Computed values

Task: estimate the PBEsol result for GaIn4 in P-1, No. 2.
Answer: density of states within about 0.4 eV of the Fermi energy 0.423 states/eV per atom